Simulation summary

O-vacancy defect in amorphous InGaZnO4 (per-site values, averaged) was studied in HSE06 (relaxed in HSE06) (remark: a learned potential made the glass; not checked against measurements; the RPA puts such levels lower in energy; some of its traps are shallow in r2SCAN, and may ionise in a larger cell), where its transition level (+2/0) below E_c equals -0.12 eV.
Within DD-PBE0, nitrogen incorporated in place of oxygen in an amorphous Ga-Zn-O network (Ga-to-Zn ratio of 1 to 1) (3-fold O site, pre-defect distances 1.85/1.89 Å to Ga and 1.97 Å to Zn) (remark: a learned potential made the glass; not checked against measurements, and a related check on crystals missed; a single hole may be bound too weakly; one site in one model) is found to have a donor level (+1/0) below E_c of 2.27 eV and a donor level (+1/0) above E_v of 1.83 eV.
nitrogen incorporated in place of oxygen in an amorphous Ga-Zn-O network (Ga-to-Zn ratio of 5 to 1) (3-fold O site, pre-defect distances 1.81/1.92 Å to Ga and 2.02 Å to Zn) was studied in r²SCAN (remark: a learned potential made the glass; not checked against measurements, and a related check on crystals missed; a single hole may be bound too weakly; one site in one model), where its donor level (+1/0) below E_c equals 1.43 eV, its acceptor level (0/-1) below E_c equals 1.06 eV, its donor level (+1/0) above E_v equals 0.81 eV and its acceptor level (0/-1) above E_v equals 1.18 eV.